harmonic transition-state theory on r2SCAN+rVV10//rev-vdW-DF2 run on reaction MoO2(acac)2* → MoO2(CH3C(O)CC(CH3)O)(acac)* + H* on Mo(110) precovered with 9.1 O per nm², 1.75 nm² cell, acac: acetylacetonate (remark: the same calculation in rev-vdW-DF2 missed its lab check on clean surfaces' barriers; the barrier may be too high, as the path starts above the reactants' lowest state; may be too fast, as any rise to the separated fragments isn't counted) finished: log10 of the rate constant of the forward reaction in s⁻¹ at 200 °C = 0.1, log10 of the rate constant of the forward reaction in s⁻¹ at 300 °C = 2.4, log10 of the rate constant of the forward reaction in s⁻¹ at 400 °C = 4.0, base-10 logarithm of the reaction probability per incident gas molecule at 300 °C, if not blocked by the layer = 0.0
harmonic transition-state theory on rev-vdW-DF2 run on reaction Al(CH3)2Cl* → Al(CH3)2* + Cl* on Al-terminated γ-TiAl(110) precovered with 7.3 Br per nm², A = 1.37 nm² (remark: this method missed its lab check on clean surfaces' barriers; the surface itself rearranges; the layer has a lower arrangement that the search missed; may include a further rebuilding of the surface; may be too fast, as any rise to the separated fragments isn't counted) finished: log10 of the rate constant of the forward reaction in s⁻¹ at 200 °C = 6.3, log10 of the rate constant of the forward reaction in s⁻¹ at 300 °C = 7.3, log10 of the rate constant of the forward reaction in s⁻¹ at 400 °C = 8.0
harmonic transition-state theory on RPBE//rev-vdW-DF2 run on decomposition of CHNH* to CH* + NH* on Al(CH₃)-covered Al/Ni-terminated NiAl(110) at 5.3 Al(CH₃)/nm², A = 0.94 nm² finished: log10 of the rate constant of the forward reaction in s⁻¹ at 200 °C = -0.7, log10 of the rate constant of the forward reaction in s⁻¹ at 300 °C = 1.8, log10 of the rate constant of the forward reaction in s⁻¹ at 400 °C = 3.5
harmonic transition-state theory on optB88-vdW//rev-vdW-DF2 run on transfer of one chlorine atom from Al(CH₃)₂Cl* to the surface, leaving Al(CH₃)₂*, on F-modified RhAl(110) (Al/Rh-terminated, 11.9 preadsorbed F/nm²), A = 1.01 nm² (remark: the same calculation in rev-vdW-DF2 missed its lab check on clean surfaces' barriers; the surface itself rearranges; the layer rearranges into a higher form than its reference, and a lower one may exist; an adsorbed state may be short-lived; it may split as it lands; the layer has a lower arrangement that the search missed; may include a further rebuilding of the surface; may be too fast, as any rise to the separated fragments isn't counted) finished: log10 of the rate constant of the forward reaction in s⁻¹ at 200 °C = 13.0, log10 of the rate constant of the forward reaction in s⁻¹ at 300 °C = 13.1, log10 of the rate constant of the forward reaction in s⁻¹ at 400 °C = 13.1
harmonic transition-state theory on RPBE//rev-vdW-DF2 run on the reaction Al(C2H5)3* → Al(C2H5)2* + C2H5* on Al-terminated RuAl(100) precovered with 11.2 F per nm², 1.07 nm² cell (remark: the layer rearranges into a higher form than its reference, and a lower one may exist; it may split as it lands; may be too fast, as any rise to the separated fragments isn't counted) finished: log10 of the rate constant of the forward reaction in s⁻¹ at 200 °C = 12.5, log10 of the rate constant of the forward reaction in s⁻¹ at 300 °C = 12.6, log10 of the rate constant of the forward reaction in s⁻¹ at 400 °C = 12.6
harmonic transition-state theory on RPBE//rev-vdW-DF2 run on the reaction Cu(iPr-amd)* → Cu(CH3CH(CH3)NC(CH3)NC(CH3)CH3)* + H* on Al/Cu-terminated θ-CuAl2(101), iPr-amd: N,N'-diisopropylacetamidinate finished: log10 of the rate constant of the forward reaction in s⁻¹ at 200 °C = 0.6, log10 of the rate constant of the forward reaction in s⁻¹ at 300 °C = 3.0, log10 of the rate constant of the forward reaction in s⁻¹ at 400 °C = 4.7, log10 of the backward rate constant in site⁻¹ s⁻¹ at 300 °C and unit coverages = 6.1, log10 of the fraction of gas-phase collisions with the surface that lead to reaction at 300 °C = 0.0
harmonic transition-state theory on r2SCAN+rVV10//rev-vdW-DF2 run on formation of CH₂OH* and H* from CH₃OH* on the Rh(211) slab with Cp preadsorbed at a surface density of 1.7 nm⁻², A = 1.78 nm² (remark: the same calculation in rev-vdW-DF2 missed its lab check on clean surfaces' barriers; the search may have missed a lower arrangement of the layer; the slab's lower magnetic state isn't used) finished: log10 of the rate constant of the forward reaction in s⁻¹ at 200 °C = 8.7, log10 of the rate constant of the forward reaction in s⁻¹ at 300 °C = 9.3, log10 of the rate constant of the forward reaction in s⁻¹ at 400 °C = 9.7, log10 of the backward rate constant in site⁻¹ s⁻¹ at 300 °C and unit coverages = 4.5
harmonic transition-state theory on RPBE//rev-vdW-DF2 run on CF₃C(O)O* → CF₂C(O)O* + F* on Ir(100) finished: log10 of the rate constant of the forward reaction in s⁻¹ at 200 °C = -4.0, log10 of the rate constant of the forward reaction in s⁻¹ at 300 °C = -1.0, log10 of the rate constant of the forward reaction in s⁻¹ at 400 °C = 1.1, log10 of the backward rate constant in site⁻¹ s⁻¹ at 300 °C and unit coverages = 4.6
harmonic transition-state theory on r2SCAN+rVV10//rev-vdW-DF2 run on (CH₃)₃CNH₂* → CH₃C(CH₂)(CH₃)NH₂* + H* on acac-precovered Ru(0001) (2.5 acac/nm²), 1.59 nm² cell, acac: acetylacetonate (remark: the same calculation in rev-vdW-DF2 missed its lab check on clean surfaces' barriers; may be too fast, as any rise to the separated fragments isn't counted) finished: log10 of the rate constant of the forward reaction in s⁻¹ at 200 °C = 8.1, log10 of the rate constant of the forward reaction in s⁻¹ at 300 °C = 8.9, log10 of the rate constant of the forward reaction in s⁻¹ at 400 °C = 9.4
harmonic transition-state theory on r2SCAN+rVV10//rev-vdW-DF2 run on AlHCl* dissociation to AlH* + Cl* on the (110) face of Al-terminated D0₂₃ (ZrAl3-type) ZrAl₃ (remark: the same calculation in rev-vdW-DF2 missed its lab check on barriers) finished: log10 of the rate constant of the forward reaction in s⁻¹ at 200 °C = 9.9, log10 of the rate constant of the forward reaction in s⁻¹ at 300 °C = 10.4, log10 of the rate constant of the forward reaction in s⁻¹ at 400 °C = 10.8, log10 of the backward rate constant in site⁻¹ s⁻¹ at 300 °C and unit coverages = 9.7
harmonic transition-state theory on RPBE//rev-vdW-DF2 run on formation of Al(C₂H₅)₂* and C₂H₅* from Al(C₂H₅)₃* on the Al-terminated (110) face of Al₃Ta precoated with aluminum at 17.2 at./nm², A = 1.4 nm² (remark: the surface itself rearranges; may be too fast, as any rise to the separated fragments isn't counted; the reactant is unbound in this method, so this means little) finished: log10 of the rate constant of the forward reaction in s⁻¹ at 200 °C = 10.0, log10 of the rate constant of the forward reaction in s⁻¹ at 300 °C = 10.4, log10 of the rate constant of the forward reaction in s⁻¹ at 400 °C = 10.7
harmonic transition-state theory on rev-vdW-DF2 run on bond-breaking step SiClN(CH₃)₂* → N(CH₃)₂* + SiCl* on the Mo/Si-terminated (110) slab of tetragonal MoSi₂ (remark: this method missed its lab check on barriers) finished: log10 of the rate constant of the forward reaction in s⁻¹ at 200 °C = 4.6, log10 of the rate constant of the forward reaction in s⁻¹ at 300 °C = 6.2, log10 of the rate constant of the forward reaction in s⁻¹ at 400 °C = 7.3, log10 of the backward rate constant in site⁻¹ s⁻¹ at 300 °C and unit coverages = 7.2
harmonic transition-state theory on r2SCAN+rVV10//rev-vdW-DF2 run on reaction Si₃H₈* → SiH₃SiHSiH₃* + H* on Ni-terminated δ-Ni₂Si(100) (axes b < a < c) precovered with 2.9 CH₂CHCH₂ per nm², A = 1.05 nm² (remark: the same calculation in rev-vdW-DF2 missed its lab check on clean surfaces' barriers; the layer rearranges into a higher form than its reference, and a lower one may exist; an adsorbate has partly split; it may split as it lands) finished: log10 of the rate constant of the forward reaction in s⁻¹ at 200 °C = 11.5, log10 of the rate constant of the forward reaction in s⁻¹ at 300 °C = 11.8, log10 of the rate constant of the forward reaction in s⁻¹ at 400 °C = 12.0
harmonic transition-state theory on optB88-vdW//rev-vdW-DF2 run on elementary step cyclo[CH₂CH₂CH₂CH₂CHCH]* → cyclo[CH₂CH₂CH₂CHCHCH]* + H* on the Si/Ti-terminated Ti₅Si₃(0001) surface (remark: the same calculation in rev-vdW-DF2 missed its lab check on barriers; the program warned about an electronic state) finished: log10 of the rate constant of the forward reaction in s⁻¹ at 200 °C = 8.1, log10 of the rate constant of the forward reaction in s⁻¹ at 300 °C = 9.0, log10 of the rate constant of the forward reaction in s⁻¹ at 400 °C = 9.7, log10 of the backward rate constant in site⁻¹ s⁻¹ at 300 °C and unit coverages = -0.7, log10 of the fraction of gas-phase collisions with the surface that lead to reaction at 300 °C = 0.0
harmonic transition-state theory on RPBE//rev-vdW-DF2 run on splitting of SiF₂N(CH₃)₂* into N(CH₃)₂* + SiF₂* on the mixed cobalt/silicon-terminated CoSi₂(110) surface (remark: the saddle has no imaginary mode on a rigid slab) finished: log10 of the rate constant of the forward reaction in s⁻¹ at 200 °C = 6.3, log10 of the rate constant of the forward reaction in s⁻¹ at 300 °C = 7.5, log10 of the rate constant of the forward reaction in s⁻¹ at 400 °C = 8.4, log10 of the backward rate constant in site⁻¹ s⁻¹ at 300 °C and unit coverages = 8.1
harmonic transition-state theory on RPBE//rev-vdW-DF2 run on Al(acac)(CH₃)₂* → Al(CH₃)₂* + acac* (acac = acetylacetonate) over the Al termination of Ni₂Al₃(101̄1), acac: acetylacetonate (remark: DFT didn't follow the whole path) finished: log10 of the rate constant of the forward reaction in s⁻¹ at 200 °C = 5.1, log10 of the rate constant of the forward reaction in s⁻¹ at 300 °C = 6.8, log10 of the rate constant of the forward reaction in s⁻¹ at 400 °C = 7.9, log10 of the backward rate constant in site⁻¹ s⁻¹ at 300 °C and unit coverages = 9.4, log10 of the fraction of gas-phase collisions with the surface that lead to reaction at 300 °C = -6.3
harmonic transition-state theory on RPBE//rev-vdW-DF2 run on MoO₂I* → MoO₂* + I* on the Si-terminated Mo₅Si₃(110) surface (remark: an earlier saddle may be higher; no saddle, and the path may rise further) finished: log10 of the rate constant of the forward reaction in s⁻¹ at 200 °C = 12.2, log10 of the rate constant of the forward reaction in s⁻¹ at 300 °C = 12.4, log10 of the rate constant of the forward reaction in s⁻¹ at 400 °C = 12.5, log10 of the backward rate constant in site⁻¹ s⁻¹ at 300 °C and unit coverages = 9.7
harmonic transition-state theory on optB88-vdW//rev-vdW-DF2 run on decomposition of the BF adsorbate to B and F adatoms on platinum (111) (remark: the same calculation in rev-vdW-DF2 missed its lab check on barriers) finished: log10 of the rate constant of the forward reaction in s⁻¹ at 200 °C = -19.8, log10 of the rate constant of the forward reaction in s⁻¹ at 300 °C = -14.1, log10 of the rate constant of the forward reaction in s⁻¹ at 400 °C = -10.1, log10 of the backward rate constant in site⁻¹ s⁻¹ at 300 °C and unit coverages = 9.5
harmonic transition-state theory on r2SCAN+rVV10//rev-vdW-DF2 run on the reaction Hf(NH3)Cl4* → HfCl4* + NH3* on Hf/N-terminated HfN(100) (remark: the same calculation in rev-vdW-DF2 missed its lab check on barriers; no saddle was found on the path) finished: log10 of the rate constant of the forward reaction in s⁻¹ at 200 °C = 3.1, log10 of the rate constant of the forward reaction in s⁻¹ at 300 °C = 5.5, log10 of the rate constant of the forward reaction in s⁻¹ at 400 °C = 7.2, log10 of the backward rate constant in site⁻¹ s⁻¹ at 300 °C and unit coverages = 6.3
harmonic transition-state theory on r2SCAN+rVV10//rev-vdW-DF2 run on the reaction Ta(CH3)3Cl2* → Ta(CH3)3Cl* + Cl* on Si-terminated TaSi2(10-12) precovered with 11.8 Si per nm², 1.53 nm² cell (remark: the same calculation in rev-vdW-DF2 missed its lab check on clean surfaces' barriers; no saddle, as the path falls straight to the products; may be too fast, as any rise to the separated fragments isn't counted) finished: log10 of the rate constant of the forward reaction in s⁻¹ at 200 °C = 13.0, log10 of the rate constant of the forward reaction in s⁻¹ at 300 °C = 13.1, log10 of the rate constant of the forward reaction in s⁻¹ at 400 °C = 13.1, log10 of the fraction of gas-phase collisions with the surface that lead to reaction at 300 °C = 0.0
harmonic transition-state theory on optB88-vdW//rev-vdW-DF2 run on reaction Ti(CH3)Cp2* → TiCp2* + CH3* on Si/Ti-terminated C54-TiSi2(131) (axes a < b < c) (remark: the same calculation in rev-vdW-DF2 missed its lab check on barriers; an adsorbate's ring lies on the surface, and has nearly left its metal) finished: log10 of the rate constant of the forward reaction in s⁻¹ at 200 °C = 6.9, log10 of the rate constant of the forward reaction in s⁻¹ at 300 °C = 8.0, log10 of the rate constant of the forward reaction in s⁻¹ at 400 °C = 8.8, log10 of the backward rate constant in site⁻¹ s⁻¹ at 300 °C and unit coverages = 2.3
harmonic transition-state theory on RPBE//rev-vdW-DF2 run on the reaction ZrI4* + SiI3* → ZrI3* + SiI4* on Si-terminated ZrSi2(021) (axes c < a < b) (remark: a lower path, on which other bonds change too, may exist; the barrier may be far too high, as the top wasn't joined to the reactant; no saddle, as the path falls straight to the products; further bonds break past the saddle) finished: log10 of the forward rate constant in s⁻¹ at 200 °C, per site at unit coverages = 4.5, log10 of the forward rate constant in s⁻¹ at 300 °C, per site at unit coverages = 5.9, log10 of the forward rate constant in s⁻¹ at 400 °C, per site at unit coverages = 6.9, log10 of the backward rate constant in site⁻¹ s⁻¹ at 300 °C and unit coverages = 10.8
harmonic transition-state theory on r2SCAN+rVV10//rev-vdW-DF2 run on reaction CoCp(CO)2* → Co(cyclo[CCHCHCHCH])(CO)2* + H* on Co/Si-terminated CoSi(100) precovered with 15.4 H per nm², A = 1.56 nm² (remark: the same calculation in rev-vdW-DF2 missed its lab check on clean surfaces' barriers; the barrier may be too high, as the path starts above the reactants' lowest state; the slab's lower magnetic state isn't used; may be too fast, as any rise to the separated fragments isn't counted) finished: log10 of the rate constant of the forward reaction in s⁻¹ at 200 °C = 7.4, log10 of the rate constant of the forward reaction in s⁻¹ at 300 °C = 8.3, log10 of the rate constant of the forward reaction in s⁻¹ at 400 °C = 8.9, base-10 logarithm of the reaction probability per incident gas molecule at 300 °C, if not blocked by the layer = 0.0